Simulation summary

hybrid DFT (HSE06) run on beta-silicon nitride, complex of oxygen at the nitrogen position and oxygen in an interstitial position, charge 0, spin 1/2, on the N site with 3 Si at a mean 1.73 Å, about Cs symmetry, nucleus: N with 3 Si at 1.74 Å, 2.63 Å from the atom with the most spin finished: a_iso(¹⁴N) = 0.38 MHz, ¹⁴N dipolar HFCC A_dip (A∥ = A_iso + 2A_dip) = 0.94 MHz, ¹⁴N quadrupole coupling constant e²qQ/h = -2.65 MHz, quadrupolar asymmetry parameter η_Q = 0.05, Voronoi atomic spin population ρ = 0.012 electrons, l = 1 component of the spin population in the atom's PAW sphere = 0.009 electrons